Compound	Space group	Theory	Result
CsRh2In2	P4/nmm	r2SCAN+rVV10	mass density 7.56 g/cm³; energy relative to competing phases 234 meV atom⁻¹; energy of cohesion 3.74 eV/atom; density of states at the Fermi level 0.42 per eV per atom
Sr3As8Te3	C2/m	r2SCAN+rVV10	mass density 5.20 g/cm³; energy relative to competing phases 51 meV atom⁻¹; energy of cohesion 3.53 eV/atom; density of states at the Fermi level 0.07 per eV per atom
Zn2Ga4Se5S3	Cm, No. 8	DFT (r2SCAN)	mass density 4.68 g/cm³; energy relative to competing phases 16 meV atom⁻¹; energy of cohesion 3.36 eV/atom
magnesium gallium telluride MgGa2Te4	I-4, No. 82	r2SCAN+rVV10	mass density 5.01 g/cm³; energy relative to competing phases -5 meV atom⁻¹; energy of cohesion 3.13 eV/atom
cesium gallium tantalum telluride CsGa2Ta8Te8	P4/m, No. 83	DFT (r2SCAN)	mass density 8.43 g/cm³; energy relative to competing phases -20 meV atom⁻¹; energy of cohesion 5.15 eV/atom; density of states at the Fermi level 0.36 per eV per atom
Cu-Au-In compound Cu2Au5In	I4/mmm, No. 139	DFT (r2SCAN)	mass density 15.37 g/cm³; energy relative to competing phases 49 meV atom⁻¹; energy of cohesion 3.47 eV/atom; density of states at the Fermi level 0.28 per eV per atom
scandium tantalum aluminum carbide Sc2TaAlC2	P6_3/mmc, No. 194	DFT (r2SCAN)	mass density 6.00 g/cm³; energy relative to competing phases 23 meV atom⁻¹; energy of cohesion 6.52 eV/atom; density of states at the Fermi level 0.35 per eV per atom
yttrium rhodium telluride YRhTe	F-43m, No. 216	r2SCAN+rVV10	mass density 7.81 g/cm³; energy relative to competing phases -50 meV atom⁻¹; energy of cohesion 5.47 eV/atom